α-cristobalite SiO2 (101) with silanol number αOH = 4.9 nm⁻² (single silanols), C atom (in C3H9ClSbSiTe; bonded to 3 H and Si; one of 3 alike) of the adsorbed product of the step O-SbCl2* + Te(SiMe3)2 → O-SbCl(Te(SiMe3))* + SiMe3Cl (earlier: SbCl3 binds at O-H and loses Cl as HCl), coverage 0.61 per nm² | r2SCAN ΔSCF on r2SCAN+rVV10 geometries (remark: not checked against measurements; the product may have lower forms) | initial-state part of the C 1s shift (relative to C bonded to 3 H and Si in gaseous Te(SiMe3)2) 0.18 eV
pristine (101) facet of anatase TiO2, C atom (bonded to 2 O and C) of intact adsorbed EtCOOH, coverage 0.86 per nm² | r2SCAN ΔSCF on r2SCAN+rVV10 geometries (remark: not checked against measurements) | initial-state part of the C 1s shift (relative to C bonded to 2 O and C in gaseous EtCOOH) 1.51 eV